HSE06 predicts that orthorhombic SiGe5 in Imm2 has an E_form of 0.01 eV atom⁻¹.
r2SCAN+D3(BJ)+SOC gives orthorhombic MgO2 (magnesium peroxide) in Immm a V/N of 9.4 A^3/atom.
GGA-PBEsol predicts that rhombohedral RbLaSTe in R3m has a lowest ω_opt(Γ) (< 0 if imaginary) of 64.93 1/cm, a κ_l,avg (300 K) of 1.908 W/m-K, an in-plane (⊥ c) lattice thermal conductivity at 300 K of 2.271 W/m-K, a c-axis κ_lat at 300 K of 1.180 W/m-K and a mean κ_lat of the monoisotopic crystal at T = 300 K of 1.925 W/m-K.
r²SCAN gives MgScGaS4 in Imma a harmonic average of the effective mass of holes over crystal directions of 0.566 m0.